Computed values

Q: What does r²SCAN give for rhenium at an interstitial site in cubic tantalum monocarbide [Fm-3m] (remark: not checked against measurements)?
A: The E_sol(Re) vs. bulk Re is 10.56 eV.

Q: What does r²SCAN+rVV10 on rescaled r²SCAN geometries give for I at a vacancy trap on the Ir sublattice of cubic AlIr [Pm-3m] (8 Al and 6 Ir around I, counting Ir vacancy formation relative to pure Ir, I supplied by HI with loss of H2) (remark: not checked against measurements; the real crystal is probably full of vacancies, unlike this ideal one)?
A: The heat of solution without zero-point correction is 8.52 eV and the E_sol incl. r2SCAN ZPE is 8.54 eV.

Task: estimate the r²SCAN result for Rh interstitial in a-As2Se3 (q = +1 e, Fermi level in mid-gap, arithmetic mean over the global-minimum sites of the cells) (remark: not checked against measurements; a learned potential made the glass; the guest binds to a flaw of the glass in some cells).
Answer: solution energy with bulk rhodium as the reference state -0.42 eV and solution energy with a gas-phase Rh atom as reference -5.83 eV

Task: estimate the RPBE on r²SCAN geometries result for silicon-site antimony in orthorhombic iridium monosilicide [Pnma] (Δμ_i ≤ 0 and vacancy E_f ≥ 0 as the only bounds on the rich limits, no limits from other compounds) (remark: not checked against measurements).
Answer: solution energy of Sb under Ir-rich conditions, relative to bulk Sb 0.11 eV and solution energy of Sb under Si-rich conditions, relative to bulk Sb 1.44 eV

Q: What does r²SCAN give for silicon-site tantalum in hexagonal titanium silicocarbide [P63/mmc] (remark: not checked against measurements)?
A: The Ta impurity formation energy, referenced to bulk Ta and bulk Si is 1.74 eV.

Q: What does DD-PBE0 on r²SCAN geometries give for an extra Ag atom in amorphous Ta2O5 (charge +1, Fermi level at mid-gap, mean over cells' lowest sites) (remark: not checked against measurements; a learned potential made the glass; the glass settled further in some cells)?
A: The solution energy with a gas-phase Ag atom as reference is -2.30 eV.

Q: What does r²SCAN give for Co interstitial in a-ZrSiO4 (q = +1 e, Fermi level in mid-gap, arithmetic mean over the global-minimum sites of the cells) (remark: not checked against measurements; a learned potential made the glass)?
A: The solution energy with bulk cobalt as the reference state is 0.70 eV and the solution energy with a gas-phase Co atom as reference is -3.92 eV.

Q: What does RPBE on r²SCAN geometries give for hafnium at an interstitial site in tetragonal Ta4N5 [I4/m] (remark: not checked against measurements; it pushes an atom of Ta off its site)?
A: The E_sol(Hf) vs. bulk Hf is -0.38 eV.

Task: estimate the optB86b-vdW on r²SCAN geometries result for interstitial Rh in TaN [P-62m] (remark: not checked against measurements; may not be converged with the cell's size; it pushes an atom of N off its site).
Answer: E_sol(Rh) vs. bulk Rh 6.94 eV

Q: What does PBEsol on rescaled r²SCAN geometries give for iodine at an interstitial site in cubic platinum [Fm-3m] (preferred site, I from HI with H2 evolution) (remark: not checked against measurements; run without spin, though r2SCAN would give the crystal moments; the small cell strains the interstitial, raising its energy)?
A: The heat of solution without zero-point correction is 7.71 eV and the E_sol incl. r2SCAN ZPE is 7.73 eV.

Q: What does optB86b-vdW on r²SCAN geometries give for aluminum-site silver in tetragonal Al3Ru2 [I4/mmm] (most favorable crystallographically distinct site) (remark: not checked against measurements)?
A: The Ag impurity formation energy, referenced to bulk Ag and bulk Al is 2.48 eV.

Task: estimate the RPBE on r²SCAN geometries result for iron at an interstitial site in trigonal divanadium nitride [P-31m] (remark: not checked against measurements).
Answer: E_sol(Fe) vs. bulk Fe 3.35 eV

Task: estimate the PBEsol on r²SCAN geometries result for Ga on N's site in VN [P-6m2] (remark: not checked against measurements).
Answer: dissolution energy of Ga with bulk Ga and N2 as reference states 8.91 eV

Q: What does optB86b-vdW on r²SCAN geometries give for interstitial Au in Ti2AlC [P63/mmc] (remark: not checked against measurements)?
A: The E_sol(Au) vs. bulk Au is 0.19 eV.

Task: estimate the PBEsol on r²SCAN geometries result for chromium at an interstitial site in orthorhombic dinickel silicide [Pnma] (remark: not checked against measurements; it pushes an atom of Ni off its site).
Answer: E_sol(Cr) vs. bulk Cr 3.98 eV

Task: estimate the optB86b-vdW on r²SCAN geometries result for molybdenum-site beryllium in cubic trimolybdenum silicide [Pm-3n] (remark: not checked against measurements).
Answer: Be impurity formation energy, referenced to bulk Be and bulk Mo 1.42 eV

Q: What does r²SCAN give for nitrogen at an interstitial site in hexagonal molybdenum phosphide [P-6m2] (most stable interstitial site, N with 1 P + 3 Mo neighbours, P host atoms relaxed away from ideal sites, relative to gas-phase N2) (remark: not checked against measurements)?
A: The heat of solution without zero-point correction is 2.49 eV and the E_sol (with ZPE) is 2.54 eV.

Q: What does PBE0-D3(BJ) on r²SCAN+rVV10 geometries give for one H2 molecule in amorphous Na2Si2O5 (at one cell's lowest site, centred 2.32 Å from the nearest atom of the undisturbed glass, closest contact H to O 2.33 Å) (remark: not checked against measurements; a learned potential made the glass)?
A: The solution energy (relative to the free gas, negative if bound) is -0.18 eV.

Q: What does optB86b-vdW on r²SCAN geometries give for aluminum-site scandium in cubic rhodium aluminide [Pm-3m] (remark: not checked against measurements)?
A: The Sc impurity formation energy, referenced to bulk Sc and bulk Al is -0.03 eV.

Q: What does PBEsol on r²SCAN geometries give for niobium at an interstitial site in orthorhombic dimolybdenum carbide [Pbcn] (remark: not checked against measurements; it pushes an atom of Mo off its site)?
A: The E_sol(Nb) vs. bulk Nb is 5.12 eV.

Task: estimate the optB86b-vdW on r²SCAN geometries result for hafnium-site antimony in cubic hafnium monocarbide [Fm-3m] (Δμ_i ≤ 0 and vacancy E_f ≥ 0 as the only bounds on the rich limits, no limits from other compounds) (remark: not checked against measurements).
Answer: solution energy of Sb under Hf-rich conditions, relative to bulk Sb 6.17 eV and solution energy of Sb under C-rich conditions, relative to bulk Sb 4.75 eV

Task: estimate the RPBE on r²SCAN geometries result for silicon-site hafnium in orthorhombic rhodium silicide [Pnma] (remark: not checked against measurements).
Answer: Hf impurity formation energy, referenced to bulk Hf and bulk Si 1.23 eV

Task: estimate the PBEsol on r²SCAN geometries result for osmium-site nickel in cubic AlOs [Pm-3m] (Δμ_i ≤ 0 and vacancy E_f ≥ 0 as the only bounds on the rich limits, no limits from other compounds) (remark: not checked against measurements).
Answer: solution energy of Ni under Os-rich conditions, relative to bulk Ni -0.59 eV and solution energy of Ni under Al-rich conditions, relative to bulk Ni -1.30 eV

Q: What does r²SCAN give for titanium at an interstitial site in cubic nickel disilicide [Fm-3m] (remark: not checked against measurements)?
A: The E_sol(Ti) vs. bulk Ti is -0.41 eV.

Q: What does PBEsol on r²SCAN geometries give for interstitial Sb in TiSi [Pnma] (remark: not checked against measurements; it pushes an atom of Si off its site)?
A: The E_sol(Sb) vs. bulk Sb is 5.54 eV.

Task: estimate the r²SCAN result for titanium-site niobium in cubic titanium mononitride [Fm-3m] (remark: not checked against measurements).
Answer: Nb impurity formation energy, referenced to bulk Nb and bulk Ti 1.69 eV

Task: estimate the PBEsol on r²SCAN geometries result for amorphous SiOCN with 11% H and one added Y atom (q = +2 e, Fermi level in mid-gap, arithmetic mean over the global-minimum sites of the cells) (remark: not checked against measurements; the glass is a bond-switching model).
Answer: solution energy with bulk yttrium as the reference state 0.33 eV and solution energy with a gas-phase Y atom as reference -4.28 eV

Task: estimate the PBEsol on r²SCAN geometries result for aluminum-site yttrium in hexagonal AlTi2N [P63/mmc] (remark: not checked against measurements).
Answer: Y impurity formation energy, referenced to bulk Y and bulk Al 2.03 eV

Task: estimate the r²SCAN+rVV10 on rescaled r²SCAN geometries result for P trapped at a vacancy in Al [Fm-3m] (P next to 12 Al, including the vacancy's formation, P taken from P2 gas) (remark: not checked against measurements).
Answer: heat of solution without zero-point correction -0.46 eV and E_sol incl. r2SCAN ZPE -0.48 eV

Task: estimate the r²SCAN result for Au interstitial in a-Ru80P20 (initial guess: largest voids, structure relaxed, mean across sites) (remark: not checked against measurements; a learned potential made the glass).
Answer: solution energy with bulk gold as the reference state 1.83 eV

Task: estimate the PBEsol on rescaled r²SCAN geometries result for N at a vacancy trap on the C sublattice of cubic niobium monocarbide [Fm-3m] (N neighboring 6 Nb, incl. C vacancy formation, μ_N from N2(g), μ_C from pure C) (remark: not checked against measurements; the defect's cell may have distorted, which slightly raises its energy).
Answer: heat of solution without zero-point correction -1.08 eV and E_sol incl. r2SCAN ZPE -1.08 eV

Task: estimate the r²SCAN+rVV10 result for one triplet O2 molecule in amorphous phase of Y2Si2O7 (energetically preferred site in one glass model, centered 2.44 Å from the nearest atom of the unperturbed network, closest approach O–Y at 2.51 Å) (remark: not checked against measurements; a learned potential made the glass; the search can miss sites where the gas takes an electron or reacts).
Answer: solution energy (relative to the free gas, negative if bound) 0.19 eV and ZPE correction to the solution energy 0.06 eV